compound; space group; case; method; remark; result
MgCu4P2; -; (001) film, about 9 Å thick (on the ordered crystal's own axes), with Hg for the outermost Mg; PBEsol; -; computed band gap 0.00 eV
S2ScTe; No. 11; -; r2SCAN+rVV10; doubtful: it includes the strain energy of another functional's geometry; formation energy referenced to the Cmcm phases of ScTe3 and ScS3 -85.06 meV/atom
magnesium heptaboride; No. 12; Pb dopant on a B site (PbB) (site 2 of 5), 1 in 56; optB88-vdW; doubtful: it includes the strain energy of another functional's geometry; substitution energy 7.14 eV
Ga3Al3AsSb5; Pm; -; SOGGA; -; "computed widest DOS gap near the Fermi level EF 0.303 eV; computed E_LUMO − E_HOMO 0.303 eV"
Co6V7; -; (10-11)-oriented film, about 8 Å thick, with Ni for the outermost Co; PBEsol; doubtful: the cells may differ in a second way, such as a distortion that only some of them made, so their differences needn't come from the stated change; net spin moment 0.24 μB/atom
AlCu2Sc4Zn; No. 166; neutral Zn vacancy (VZn), 32-atom cell; r2SCAN; -; density of electronic states g(E) within roughly 0.4 eV on either side of the Fermi level 0.761 states/eV per atom
T′-La2CuO4; I4/mmm; Br substituting for O (6-fold site), 1 in 20; PBEsol; -; substitution energy 2.19 eV
BaMg2InGa; I4mm; neutral Mg vacancy, 25-atom cell; HSE06; -; density of electronic states g(E) within roughly 0.4 eV on either side of the Fermi level 0.485 states/eV per atom